First-principles data

Formula & Case & Method & Remark & Energy change on moving the solute from a substitutional site in bulk RhAl to the segregation site [eV] \\
\hline
titanium atom replacing aluminum at the Σ3 [1$\bar{1}$0](112) symmetric tilt grain boundary in RhAl of CsCl type & replacing the least crowded aluminum atom, one solute atom for every 0.87 nm² & r2SCAN & not checked against measurements & -0.22 \\